We ran PBEsol on HSE06 geometries on the Si–Si complex (Si_{Hf}–Si_{Hf}) in hafnon (HfSiO4) (charge +1, spin 1/2, about C1 symmetry, nucleus: Hf with 8 O at 2.07 to 2.30 Å, 4.23 Å from the atom with the most spin) and found that its net spin on the atom (in its Voronoi cell) is 0.000 electrons.
When Se on the Si site in zinc-blende SiGe (an ordered alloy, charge +1, spin 1/2, about Td symmetry, nucleus: Ge with 4 Si at 2.40 Å, 7.69 Å from the atom with the most spin, mean of 12 alike) is calculated with PBEsol on HSE06 geometries, the net spin on the atom (in its Voronoi cell) is 0.004 electrons.
When the F–F complex (F_{O}–F_{O}) in polar orthorhombic HfO2 (Pca21) (charge -1, spin 1/2, on the O site with 3 Hf at a mean 2.10 Å and the O site with 4 Hf at a mean 2.18 Å, about C1 symmetry, nucleus: F with 3 Hf at 2.19 to 2.35 Å, 1 F at 2.24 Å and 3 O at 2.40 to 2.47 Å, part of the defect, 5.13 Å from the atom with the most spin) is calculated with r2SCAN on HSE06 geometries (remark: this charge is never the stable one; the electron may be partly the host's own), the net spin on the atom (in its Voronoi cell) is 0.001 electrons.
When Mo on Si's site in 4H-SiC (P63mc) (4H polytype, charge 0, spin 1, on the quasi-cubic site of Si, about C3v symmetry, nucleus: Si with 4 C at 1.86 to 1.89 Å, 3.12 Å from the atom with the most spin, mean of 9 alike) is calculated with PBEsol on HSE06 geometries, the net spin on the atom (in its Voronoi cell) is 0.021 electrons.